Cu3MgSr2As4 in P-4m2, neutral V_{As} (site 1 of 3), vs. pure elements, 40 atoms/cell | MS1 (remark: doubtful: it includes the strain energy of another functional's geometry) | formation energy E_f 0.94 eV
Co5FeGe3 in P63/mcm, neutral Ge_{Fe}, 36-atom supercell | PBEsol | density of states within about 0.4 eV of the Fermi energy 0.961 states/eV per atom | spin polarisation of the electronic states near the Fermi level -22.59 % | total spin magnetic moment of the cell 13.51 μB | largest atomic spin magnetic moment 2.364 μB
Ir4Sr2GeSb3 in P-4m2, neutral V_{Sb} (4-fold site), 30-atom supercell | PBEsol (remark: doubtful: the average over energy may be far from the value at the Fermi level itself, and can even change the other way) | density of states within about 0.4 eV of the Fermi energy 0.522 states/eV per atom
Mn2V6Ti in C2/m | PBEsol | lowest optical phonon frequency at Γ (imaginary shown as negative) 100.8 cm^-1